First-principles data

In experiments on unstrained AlP (F-43m), the band gap is 2.45 eV (300 K, indirect). We ran DFT-PBEsol on wurtzite AlP [P63mc] (-2.25% biaxial strain in the (0001) plane, other dimensions held) and found that its calculated E_g is 1.8 eV.

When C3H7PO2 [P-1] (external pressure of 3 GPa) is calculated with HSE06+D3, the calculated E_g is 5.3 eV.